We ran ωB97X-D3(BJ) on the gas-phase protolysis SiH(N(CH3)2)3 + HCl → SiCl(N(CH3)2)3 + H2 and found that its 298 K reaction entropy at 1 bar is -19.6 J/(mol K) and its reaction zero-point energy change ΔE_ZPE is -7.6 kJ mol⁻¹.
When the gas-phase reaction Mo(MeCp)(CO)(NO) + Si(OH)(CH3)(OSiH3)2 → MoH(OSi(CH3)(OSiH3)2)(MeCp)(CO)(NO) (second reactant: a molecular model of a silanol beside a methyl; surface modeled: a low-k organosilicate) is calculated with ωB97X-D3(BJ) (remark: the path may end in a higher isomer of the product), the 298 K reaction entropy at 1 bar is -223.1 J/(mol K) and the reaction zero-point energy change ΔE_ZPE is 0.3 kJ mol⁻¹.
When the gas-phase reaction MoCp2 + B(OH)(OSiH3)2 → MoH(OB(OSiH3)2)Cp2 (second reactant: a molecular model of boron's hydroxyl; surface modeled: silica) is calculated with ωB97X-D3(BJ), the 298 K reaction entropy at 1 bar is -208.3 J/(mol K) and the reaction zero-point energy change ΔE_ZPE is 6.7 kJ mol⁻¹.
We ran ωB97X-D3(BJ) on the gas-phase abstraction B(CH3)3 + Br → B(CH2)(CH3)2 + HBr and found that its 298 K reaction entropy at 1 bar is 31.6 J/(mol K) and its reaction zero-point energy change ΔE_ZPE is -16.1 kJ mol⁻¹.
When the gas-phase abstraction Cu(iPr-amd) + NH2 → Cu(CH3CH(CH2)NC(CH3)NCH(CH3)CH3) + NH3 (iPr-amd: N,N'-diisopropylacetamidinate) is calculated with ωB97X-D3(BJ), the 298 K reaction entropy at 1 bar is -7.2 J/(mol K) and the reaction zero-point energy change ΔE_ZPE is 6.8 kJ mol⁻¹.
When the gas-phase ligand exchange GaF3 + SiCl(CH3)3 → GaClF2 + SiF(CH3)3 is calculated with ωB97X-D3(BJ), the 298 K reaction entropy at 1 bar is 10.2 J/(mol K) and the reaction zero-point energy change ΔE_ZPE is 0.1 kJ mol⁻¹.
When the gas-phase reaction between RhH(CO)4 and atomic Cl yielding Rh(CO)4 and HCl by abstraction is calculated with ωB97X-D3(BJ), the 298 K reaction entropy at 1 bar is 27.5 J/(mol K) and the reaction zero-point energy change ΔE_ZPE is -6.2 kJ mol⁻¹.
We ran ωB97X-D3(BJ) on the gas-phase insertion TiCpCl3 + SiF2 → Ti(SiClF2)CpCl2 and found that its 298 K reaction entropy at 1 bar is -184.7 J/(mol K) and its reaction zero-point energy change ΔE_ZPE is 7.3 kJ mol⁻¹.
When the gas-phase insertion Ni(tmeda)Cl2 + SiF2 → Ni(SiClF2)(tmeda)Cl (tmeda: tetramethylethylenediamine) is calculated with ωB97X-D3(BJ), the 298 K reaction entropy at 1 bar is -200.3 J/(mol K) and the reaction zero-point energy change ΔE_ZPE is 10.6 kJ mol⁻¹.
When the gas-phase oxidative addition Rh(EtCp) + SiH2Cl2 → RhH(SiHCl2)(EtCp) is calculated with ωB97X-D3(BJ) (remark: a species has a lower, rearranged form; an atom bridges the metal and another atom in the product), the 298 K reaction entropy at 1 bar is -194.5 J/(mol K) and the reaction zero-point energy change ΔE_ZPE is 5.6 kJ mol⁻¹.
We ran ωB97X-D3(BJ) on the formation of MoI3 and CH3I from MoI4 and CH3 via gas-phase abstraction and found that its 298 K reaction entropy at 1 bar is 23.5 J/(mol K) and its reaction zero-point energy change ΔE_ZPE is 16.6 kJ mol⁻¹.
We ran ωB97X-D3(BJ) on RuH2(PF3)3 + CH3CH2I → RuH2(C2H5)I(PF3)3 (gas phase, oxidative addition) (remark: a species has a lower, rearranged form) and found that its 298 K reaction entropy at 1 bar is -201.3 J/(mol K) and its reaction zero-point energy change ΔE_ZPE is 6.5 kJ mol⁻¹.
We ran ωB97X-D3(BJ) on the bimolecular gas-phase exchange ZrCl4 + In(CH3)3 → Zr(CH3)Cl3 + In(CH3)2Cl and found that its 298 K reaction entropy at 1 bar is 8.9 J/(mol K) and its reaction zero-point energy change ΔE_ZPE is -0.6 kJ mol⁻¹.
We ran ωB97X-D3(BJ) on the bimolecular gas-phase exchange SiBr4 + SiH3N(CH3)2 → SiBr3N(CH3)2 + SiH3Br and found that its 298 K reaction entropy at 1 bar is 5.0 J/(mol K).
When the bimolecular gas-phase exchange AlH(CH3)2 + SiCl(CH3)3 → AlH(CH3)Cl + Si(CH3)4 is calculated with ωB97X-D3(BJ), the 298 K reaction entropy at 1 bar is -17.0 J/(mol K) and the reaction zero-point energy change ΔE_ZPE is 3.8 kJ mol⁻¹.
We ran ωB97X-D3(BJ) on the gas-phase protolysis Ni(EtCp)2 + HCOOH → Ni(EtCp)(HCOO) + EtCpH (EtCpH: 1-ethylcyclopentadiene) and found that its 298 K reaction entropy at 1 bar is 27.4 J/(mol K) and its reaction zero-point energy change ΔE_ZPE is -1.9 kJ mol⁻¹.